Computed values

[r2SCAN] HfSi₂N₄ in Cc, uniaxial strain ε = -3.6% along [100]: computed band-gap energy = 2.42 eV
[PET-OMat-S (machine-learned potential)] HfTiSi₂ in Pmc2₁, ε_biax = +1.5% in the (001) plane: mean atomic volume = 16.4 Å³ per atom
[PBE] MgHfO₃ in R32: mean atomic volume = 11.9 Å³ per atom
[SevenNet-l3i5 (machine-learned potential)] LaYAl₂O₆ in I4̄2m, uniaxial strain ε = +0.5% along [001]: mean atomic volume = 10.8 Å³ per atom